Computed values

| crystal | symmetry | system | theory | remark | surface energy per unit area [J/m²] |
|---|---|---|---|---|---|
| RhIrMnHf(1 1 0) surface | No. 216 | 4.4 Å thick | PBEsol+SOC | - | 2.06 |
| Zr<sub>8</sub>C<sub>3</sub>N<sub>2</sub>(1 1 0) surface | No. 12 | 11.1 Å thick | PBEsol | - | 2.25 |
| Al<sub>2</sub>GaAg<sub>3</sub>(0 1 0) surface | No. 59 | 4.4 Å thick | LDA | doubtful: it includes the strain energy of another functional's geometry | 1.27 |
| SnInZn<sub>2</sub>Ba(1 0 0) surface | No. 129 | 7.0 Å thick | HSE06 | doubtful: it includes the strain energy of another functional's geometry | 0.73 |
| InSbTe<sub>4</sub>(0 1 0) surface | No. 12 | 4.3 Å thick | mBEEF | doubtful: it includes the strain energy of another functional's geometry | 0.09 |
| Ga<sub>2</sub>CuAuO<sub>4</sub>(11-20) surface | No. 187 | 6.0 Å thick | MACE-MPA-0+D3(BJ) (machine-learned potential) | - | 1.17 |
| Y2Rh2Zn | Immm | (010) surface, 8.7 Å film | HSE03 | doubtful: it includes the strain energy of another functional's geometry | 1.45 |
| Mo<sub>6</sub>W(0 0 1) surface | No. 139 | 11.0 Å thick | EAM (force field) | - | 2.48 |